{"compound": "hydrolytic cleavage of Ge–H by liquid water in the Ge(SiH3)(OH)2–H cluster representing SiGe", "system": "3 further explicit waters, in pure water, associative path", "method": "PBE0-D3(BJ)/SMD//B3LYP-D4", "remark": "this method missed its lab check; ωB97M-V's barriers for Ge and SiGe are far above those from measured etch rates", "effective activation Gibbs energy at 25 °C (maximum rise above the lowest preceding minimum, reactants included) [kJ mol⁻¹]": 127.4, "log10 of the Eyring rate constant per bond (s⁻¹) in pure water at 25 °C": -9.5}
{"compound": "free pair of neutral scandium atoms", "system": "lowest electronic state found, relative to the separate atoms", "method": "scalar-relativistic Hartree-Fock", "remark": "not checked against measurements", "V(r = 0.5 Å) [eV]": 913.7, "V(r = 0.6 Å) [eV]": 542.8, "V(r = 0.7 Å) [eV]": 324.6, "V(r = 0.8 Å) [eV]": 196.5, "V(r = 0.9 Å) [eV]": 126.7, "V(r = 1 Å) [eV]": 85.51}
{"compound": "amorphous InGaZnO4 (cooled at 270 K/ps)", "system": "O atom (bonded to 1 In, 1 Ga and 1 Zn; 2.61 Å from the defect) at an O vacancy holding one H (charge +1; as H on metal; the missing O was bonded to 1 In, 1 Ga and 1 Zn; nearest metals Ga at 1.8 Å, Zn at 1.9 Å, In at 2.2 Å, Zn at 3.2 Å and Ga at 3.2 Å)", "method": "DFT (r2SCAN)", "remark": "such values missed their lab check; a learned potential made the glass", "electric quadrupole coupling constant C_Q of the O-17 nucleus [MHz]": 5.40, "electric field gradient asymmetry parameter": 0.05}
{"compound": "2H-molybdenum disulphide", "system": "molybdenum-site titanium", "method": "r2SCAN+rVV10 with HSE06 band edges", "remark": "such peaks were too low in GaN; this method missed its lab check on levels", "photoluminescence peak energy for radiative recombination of a valence-band hole with the defect in charge state -2 [eV]": 0.87}